GGA-PBE run on SnSi3S8 (C2), +1.8% shear strain between [010] and [001] finished: average nearest-neighbor distance ⟨dNN⟩ = 2.173 angstrom, distance from silicon to the closest atom in its first coordination shell = 2.136 angstrom, maximum distance from Si to its first-shell neighbors = 2.171 angstrom
GGA-PBE run on Hf4ZrC2N3 (Imm2), +1% equibiaxial strain in (001), other strain components zero finished: average nearest-neighbor distance ⟨dNN⟩ = 2.285 angstrom, distance from zirconium to the closest atom in its first coordination shell = 2.318 angstrom, maximum distance from Zr to its first-shell neighbors = 2.387 angstrom
GGA-PBE run on intermetallic Co2PtPd (Cmmm), uniaxial [001] strain of +2%, laterally clamped finished: average nearest-neighbor distance ⟨dNN⟩ = 2.671 angstrom, distance from platinum to the closest atom in its first coordination shell = 2.671 angstrom, maximum distance from Pt to its first-shell neighbors = 2.734 angstrom
GGA-PBEsol run on cobalt nickel silicide (Co3NiSi4) (R3), lattice parameters set to Co3PtSi4 values finished: average nearest-neighbor distance ⟨dNN⟩ = 2.344 angstrom, ⟨dNN⟩ (Ni site, 13-fold coordination) = 2.581 angstrom
GGA-PBEsol run on LiNbO3-type lithium metatantalate, +2.4% equibiaxial strain in (11-20), other strain components zero finished: average nearest-neighbor distance ⟨dNN⟩ = 1.945 angstrom, maximum distance from O to its first-shell neighbors = 2.303 angstrom
GGA-PBEsol run on tantalum bismuth vanadium oxide (TaBiV2O10) (P4), lattice parameters set to TaNbV2O10 values finished: average nearest-neighbor distance ⟨dNN⟩ = 1.770 angstrom, ⟨dNN⟩ (Bi site, 6-fold coordination) = 2.073 angstrom
GGA-PBEsol run on TaNbC2 (P-6), -2.4% biaxial strain in the (0001) plane, other dimensions held (remark: doubtful: the cell may not be fully relaxed) finished: average nearest-neighbor distance ⟨dNN⟩ = 2.133 angstrom, distance from tantalum to the closest atom in its first coordination shell = 2.123 angstrom, maximum distance from Ta to its first-shell neighbors = 2.150 angstrom
GGA-PBEsol run on intermetallic NiFe (R-3m), +1.5% equibiaxial strain in (0001), other strain components zero finished: average nearest-neighbor distance ⟨dNN⟩ = 2.504 angstrom, distance from nickel to the closest atom in its first coordination shell = 2.504 angstrom, maximum distance from Ni to its first-shell neighbors = 2.515 angstrom
GGA-PBE run on intermetallic TiCuAl2 (Imm2), uniaxial [010] strain of +4.5%, laterally clamped finished: average nearest-neighbor distance ⟨dNN⟩ = 2.690 angstrom, distance from copper to the closest atom in its first coordination shell = 2.673 angstrom, maximum distance from Cu to its first-shell neighbors = 3.032 angstrom
GGA-PBEsol run on strontium titanium niobium oxide (Sr2TiNbO6) (P4/mmm), +2.4% equibiaxial strain in (110), other strain components zero finished: average nearest-neighbor distance ⟨dNN⟩ = 2.167 angstrom, distance from titanium to the closest atom in its first coordination shell = 1.969 angstrom, maximum distance from Ti to its first-shell neighbors = 2.033 angstrom
GGA-PBE run on SnI2 (stannous iodide), 2D sheet finished: average nearest-neighbor distance ⟨dNN⟩ = 3.223 angstrom, thickness d from the bottommost to the topmost atom = 3.689 angstrom, a-axis length = 4.577 angstrom, ⟨dNN⟩ (Sn site, 6-fold coordination) = 3.223 angstrom
GGA-PBEsol run on hafnium titanium oxide (Hf3TiO8) (P-4m2), lattice parameters set to Hf3ZrO8 values finished: average nearest-neighbor distance ⟨dNN⟩ = 2.029 angstrom, ⟨dNN⟩ (Ti site, 4-fold coordination) = 1.994 angstrom
GGA-PBE run on intermetallic ScAlBi2 (R3m), lattice parameters set to ScAlSb2 values finished: average nearest-neighbor distance ⟨dNN⟩ = 2.737 angstrom, ⟨dNN⟩ (Bi site, 4-fold coordination) = 2.781 angstrom
GGA-PBE run on intermetallic FePd6In (P4/mmm), lattice parameters set to FePd6Au values finished: average nearest-neighbor distance ⟨dNN⟩ = 2.739 angstrom, ⟨dNN⟩ (In site, 12-fold coordination) = 2.836 angstrom
GGA-PBEsol run on SrLa2Hf3O9 (P-3m1), on the lattice of SrLa2Ti3O9 finished: average nearest-neighbor distance ⟨dNN⟩ = 2.104 angstrom, ⟨dNN⟩ (Hf site, 6-fold coordination) = 1.953 angstrom
r²SCAN run on titanium vanadium carbide (TiVC2) (R-3m), +2% equibiaxial strain in (11-20), other strain components zero finished: average nearest-neighbor distance ⟨dNN⟩ = 2.125 angstrom, distance from titanium to the closest atom in its first coordination shell = 2.167 angstrom, maximum distance from Ti to its first-shell neighbors = 2.187 angstrom
GGA-PBEsol run on double perovskite La2CrFeO6 (R-3), uniaxial [1-100] strain of +3%, laterally clamped finished: average nearest-neighbor distance ⟨dNN⟩ = 2.050 angstrom, distance from chromium to the closest atom in its first coordination shell = 1.941 angstrom, maximum distance from Cr to its first-shell neighbors = 1.961 angstrom
GGA-PBE run on rubidium lutetium selenide (RbLuSe2) (R-3m), [11-20]–[1-100] shear strain: +6.75% finished: average nearest-neighbor distance ⟨dNN⟩ = 2.949 angstrom, distance from lutetium to the closest atom in its first coordination shell = 2.805 angstrom, maximum distance from Lu to its first-shell neighbors = 2.900 angstrom
r²SCAN run on BiSc2AlO6 (R3), on the lattice of BiFe2AlO6 finished: average nearest-neighbor distance ⟨dNN⟩ = 1.953 angstrom, mean first-shell distance ⟨R⟩ for the Sc site = 2.047 angstrom
GGA-PBE run on indium gallium aluminum arsenide (In2GaAlAs4) (Pm), +3% equibiaxial strain in (100), other strain components zero finished: average nearest-neighbor distance ⟨dNN⟩ = 2.578 angstrom, distance from aluminum to the closest atom in its first coordination shell = 2.509 angstrom, maximum distance from Al to its first-shell neighbors = 2.604 angstrom
GGA-PBEsol run on Ge2Si (C2/m), +1% equibiaxial strain in (001), other strain components zero finished: average nearest-neighbor distance ⟨dNN⟩ = 2.405 angstrom, distance from silicon to the closest atom in its first coordination shell = 2.368 angstrom, maximum distance from Si to its first-shell neighbors = 2.430 angstrom
GGA-PBE run on intermetallic TaNbV (Imma), -2.25% equibiaxial strain in (001), other strain components zero finished: average nearest-neighbor distance ⟨dNN⟩ = 2.706 angstrom, distance from vanadium to the closest atom in its first coordination shell = 2.540 angstrom, maximum distance from V to its first-shell neighbors = 2.584 angstrom
GGA-PBE run on ScInNb2S4Se4, 2D sheet, +2% equibiaxial in-plane strain finished: average nearest-neighbor distance ⟨dNN⟩ = 2.502 angstrom, thickness d from the bottommost to the topmost atom = 3.074 angstrom, distance from sulfur to the closest atom in its first coordination shell = 2.343 angstrom, maximum distance from S to its first-shell neighbors = 2.783 angstrom
PBE+D3(BJ) run on Mo2ReS6 (P3m1), +3% biaxial strain in the (0001) plane, other dimensions held finished: average nearest-neighbor distance ⟨dNN⟩ = 2.411 angstrom, distance from rhenium to the closest atom in its first coordination shell = 2.389 angstrom, maximum distance from Re to its first-shell neighbors = 2.390 angstrom
GGA-PBEsol run on yttrium scandium aluminum nitride (YSc3AlN5) (Cm), +1% equibiaxial strain in (010), other strain components zero finished: average nearest-neighbor distance ⟨dNN⟩ = 2.158 angstrom, distance from nitrogen to the closest atom in its first coordination shell = 2.066 angstrom
GGA-PBE run on hafnium zirconium titanium nitride (HfZrTiN3) (P3m1), +1.5% equibiaxial strain in (0001), other strain components zero finished: average nearest-neighbor distance ⟨dNN⟩ = 2.234 angstrom, distance from zirconium to the closest atom in its first coordination shell = 2.280 angstrom, maximum distance from Zr to its first-shell neighbors = 2.335 angstrom
GGA-PBEsol run on intermetallic TiTaRu2 (P4/mmm), uniaxial [001] strain of +1%, laterally clamped finished: average nearest-neighbor distance ⟨dNN⟩ = 2.668 angstrom, distance from titanium to the closest atom in its first coordination shell = 2.650 angstrom, maximum distance from Ti to its first-shell neighbors = 2.650 angstrom
GGA-PBE run on As2STe2, sheet finished: average nearest-neighbor distance ⟨dNN⟩ = 2.749 angstrom, thickness d from the bottommost to the topmost atom = 6.716 angstrom, a-axis length = 3.936 angstrom, mean first-shell distance ⟨R⟩ for the As site = 2.789 angstrom
GGA-PBEsol run on TaWMo2C4 (P3m1), on the lattice of TaWMo2N4 finished: average nearest-neighbor distance ⟨dNN⟩ = 1.989 angstrom, ⟨dNN⟩ (C site, 4-fold coordination) = 2.028 angstrom
GGA-PBEsol run on PbGeSSe (Pmc21), on the lattice of SnGeSSe finished: average nearest-neighbor distance ⟨dNN⟩ = 2.514 angstrom, ⟨dNN⟩ (Pb site, 3-fold coordination) = 2.863 angstrom
GGA-PBEsol run on C40 vanadium disilicide, +3% equibiaxial strain in (0001), other strain components zero finished: average nearest-neighbor distance ⟨dNN⟩ = 2.491 angstrom, distance from vanadium to the closest atom in its first coordination shell = 2.508 angstrom, maximum distance from V to its first-shell neighbors = 2.723 angstrom
r²SCAN run on NbWS2Te2, sheet, -0.5% biaxial strain in its plane finished: average nearest-neighbor distance ⟨dNN⟩ = 2.526 angstrom, thickness d from the bottommost to the topmost atom = 3.373 angstrom, distance from niobium to the closest atom in its first coordination shell = 2.437 angstrom, maximum distance from Nb to its first-shell neighbors = 2.797 angstrom